Calculated properties

Bi<sub>6</sub>ZnO<sub>8</sub>(SO<sub>4</sub>)<sub>2</sub> (C2), (001) slab, top layer half a plane of O, then O / r²SCAN / surface energy γ̄ (mean of top and bottom surfaces): 0.64 J/m^2 / average of the principal surface stresses (mean of both faces, tension positive): -0.1 N/m
Cr-Co compound Cr<sub>3</sub>Co (Pm-3n), (110) slab, top layer Cr, then Co and, on the other side, top layer Cr, then Cr and Co / r²SCAN / surface energy γ̄ (mean of top and bottom surfaces): 2.74 J/m^2 / average of the principal surface stresses (mean of both faces, tension positive): -1.1 N/m
Ca2CoSi2O7 (P-421m), (110) surface, ending in SiO over 2 O and, on the other side, ending in Ca over 2 O / r2SCAN+U / surface energy γ̄ (mean of top and bottom surfaces): 1.24 J/m^2 / occupied surface-state energy relative to the VBM: 0.17 eV / unoccupied surface-state position below the conduction band edge: 0.97 eV / average of the principal surface stresses (mean of both faces, tension positive): -0.2 N/m
LaPdIn4 (Cmcm), (010) surface, ending in 2 In over In and, on the other side, ending in In over La / r²SCAN / surface energy γ̄ (mean of top and bottom surfaces): 0.89 J/m^2 / average of the principal surface stresses (mean of both faces, tension positive): 0.8 N/m
Ni3Sn4 (C2/m), (100) surface, ending in half a plane of Sn over Ni and, on the other side, ending in half a plane of Sn over Sn and Ni / r²SCAN / surface energy γ̄ (mean of top and bottom surfaces): 1.16 J/m^2 / average of the principal surface stresses (mean of both faces, tension positive): 0.7 N/m
CH3CoNa3O7P2 (P21/m), (110) surface, ending in HO (out of NaHO2) over Co and, on the other side, ending in H over NaO (out of NaHO2) and O / r2SCAN+rVV10 / surface energy γ̄ (mean of top and bottom surfaces): 0.50 J/m^2 / unoccupied surface-state position below the conduction band edge: 0.21 eV / average of the principal surface stresses (mean of both faces, tension positive): 0.5 N/m
4H-SnS<sub>2</sub>, (0001) slab, top layer S, then Sn / r2SCAN+rVV10 / surface energy γ̄ (mean of top and bottom surfaces): 0.14 J/m^2 / work of cleavage: 17.4 meV/Å^2 / average of the principal surface stresses (mean of both faces, tension positive): 0.1 N/m
Sr11InSb9 (Iba2), (101) surface, ending in Sb over SrSb and, on the other side, ending in Sr over Sr and Sb / r2SCAN+rVV10 / surface energy γ̄ (mean of top and bottom surfaces): 0.77 J/m^2 / average of the principal surface stresses (mean of both faces, tension positive): 0.5 N/m
ordered In<sub>0.125</sub>Al<sub>0.875</sub>N (Cm), (110) slab, top layer InAl, then 2 N and, on the other side, top layer 2 Al, then N / r²SCAN / surface energy γ̄ (mean of top and bottom surfaces): 2.79 J/m^2 / average of the principal surface stresses (mean of both faces, tension positive): 0.1 N/m
Y<sub>4</sub>CS<sub>2</sub> (Cmmm), (110) slab, top layer S, then 2 Y and, on the other side, top layer 2 Y, then CS / r²SCAN / surface energy γ̄ (mean of top and bottom surfaces): 1.14 J/m^2 / average of the principal surface stresses (mean of both faces, tension positive): 0.3 N/m
C15 CaPd<sub>2</sub>, (111) slab, top layer Pd, then Ca and, on the other side, top layer Ca, then 3 Pd / r²SCAN / surface energy γ̄ (mean of top and bottom surfaces): 1.27 J/m^2 / average of the principal surface stresses (mean of both faces, tension positive): 2.1 N/m
Sr-Ti-Pt-Al compound SrTiPt<sub>2</sub>Al (I-4m2), (001) slab, top layer Sr, then Pt and, on the other side, top layer Pt, then TiAl / r²SCAN / surface energy γ̄ (mean of top and bottom surfaces): 1.21 J/m^2 / average of the principal surface stresses (mean of both faces, tension positive): 0.6 N/m
magnesium palladium silicide Mg<sub>5</sub>Pd<sub>6</sub>Si (Cmmm), (001) slab, top layer 3 Pd, then Mg<sub>2</sub>Si and, on the other side, top layer 3 Mg, then 3 Pd / r²SCAN / surface energy γ̄ (mean of top and bottom surfaces): 1.48 J/m^2 / average of the principal surface stresses (mean of both faces, tension positive): 1.1 N/m
Ti-Rh-Pt-In compound TiRhPtIn (I-4m2), (101) slab, top layer half a plane of Rh, then In and, on the other side, top layer half a plane of Rh, then Ti / r²SCAN / surface energy γ̄ (mean of top and bottom surfaces): 1.88 J/m^2 / average of the principal surface stresses (mean of both faces, tension positive): 2.6 N/m
calcium indium oxide Ca<sub>6</sub>InO<sub>8</sub> (Fm-3m), (111) slab, top layer 3 O, then Ca<sub>3</sub>In and, on the other side, top layer O, then 3 Ca / r²SCAN / surface energy γ̄ (mean of top and bottom surfaces): 1.58 J/m^2 / average of the principal surface stresses (mean of both faces, tension positive): -1.4 N/m
BaBAsO<sub>5</sub> (P3<sub>1</sub>21), (11-20) slab, top layer half a plane of O, then BaAs (out of BaBAs), 2 O and 2 B and, on the other side, top layer 2 O, then 2 O, Ba<sub>2</sub>As<sub>2</sub>, 2 O, B (out of BaBAs), O, 2 O, half a plane of O and 2 B / r²SCAN / surface energy γ̄ (mean of top and bottom surfaces): 0.62 J/m^2 / occupied surface-state energy relative to the VBM: 0.30 eV / average of the principal surface stresses (mean of both faces, tension positive): 0.9 N/m
ordered BeSe<sub>0.5</sub>S<sub>0.5</sub> (I-42d), (103) slab, top layer half a plane of Be, then Se / r²SCAN / surface energy γ̄ (mean of top and bottom surfaces): 0.87 J/m^2 / unoccupied surface-state position below the conduction band edge: 0.10 eV / average of the principal surface stresses (mean of both faces, tension positive): 0.5 N/m
Mn-Cu-Sn compound MnCu<sub>4</sub>Sn (F-43m), (111) slab, top layer Sn, then Cu and, on the other side, top layer 3 Cu, then Mn / r²SCAN / surface energy γ̄ (mean of top and bottom surfaces): 1.40 J/m^2 / average of the principal surface stresses (mean of both faces, tension positive): 2.1 N/m
Cu3Au-type Ni<sub>3</sub>Sn, (100) slab, top layer 2 Ni, then NiSn and, on the other side, top layer NiSn, then 2 Ni / r²SCAN / surface energy γ̄ (mean of top and bottom surfaces): 2.11 J/m^2 / average of the principal surface stresses (mean of both faces, tension positive): 1.8 N/m
lithium palladium antimonide Li<sub>2</sub>PdSb (F-43m), (100) slab, top layer half a plane of LiPd, then LiSb / r²SCAN / surface energy γ̄ (mean of top and bottom surfaces): 0.94 J/m^2 / average of the principal surface stresses (mean of both faces, tension positive): 0.5 N/m
SrCa(O2)2 (C2/m), (001) surface, ending in O over Sr and, on the other side, ending in O over Ca / r²SCAN / surface energy γ̄ (mean of top and bottom surfaces): 0.61 J/m^2 / occupied surface-state energy relative to the VBM: 0.31 eV / average of the principal surface stresses (mean of both faces, tension positive): 1.8 N/m
Y-Pt-Sn compound YPtSn (P-62m), (11-21) slab, top layer PtSn, then Y and, on the other side, top layer 2 Pt, then 2 Y / r²SCAN / surface energy γ̄ (mean of top and bottom surfaces): 1.12 J/m^2 / average of the principal surface stresses (mean of both faces, tension positive): 1.6 N/m
GdAg2In (Fm-3m), (111) surface, ending in half a plane of Ag over Gd and, on the other side, ending in half a plane of Ag over In / r²SCAN / surface energy γ̄ (mean of top and bottom surfaces): 1.18 J/m^2 / average of the principal surface stresses (mean of both faces, tension positive): 1.4 N/m
skutterudite Co<sub>2</sub>Ge<sub>3</sub>S<sub>3</sub> (R-3), (11-20) slab, top layer S, then Ge and, on the other side, top layer Ge<sub>2</sub>S<sub>2</sub>, then Co<sub>4</sub>Ge<sub>2</sub>S<sub>2</sub> / r²SCAN / surface energy γ̄ (mean of top and bottom surfaces): 1.30 J/m^2 / average of the principal surface stresses (mean of both faces, tension positive): 0.0 N/m